r2SCAN+SOC + Boltzmann transport gives orthorhombic Nb5B6 (space group Cmmm, No. 65) (a < b setting) (remark: the same calculation in r2SCAN missed its lab check) a ρ_ph along the a axis at 373 K of 15.3 μΩ-cm, a phonon-limited electrical resistivity along b at 373 K of 17.0 μΩ-cm, an electrical resistivity due to phonon scattering at 373 K, current along c of 19.3 μΩ-cm and a phonon-limited electrical resistivity at 373 K, averaged over directions of 17.1 μΩ-cm.
r2SCAN + Boltzmann transport predicts that orthorhombic MoCo2B4 (space group Immm, No. 71) (remark: this method missed its lab check) has a ρ_ph along the a axis at 373 K of 14.8 μΩ-cm, a phonon-limited electrical resistivity along b at 373 K of 12.3 μΩ-cm, an electrical resistivity due to phonon scattering at 373 K, current along c of 20.3 μΩ-cm and a phonon-limited electrical resistivity at 373 K, averaged over directions of 15.1 μΩ-cm.